Calculated properties

## Sn2Te3 (space group R-3m), +3.6% biaxial strain in the (0001) plane
DFT-r2SCAN results
density of states within about 0.2 eV of the Fermi level: 0.465 states/eV per atom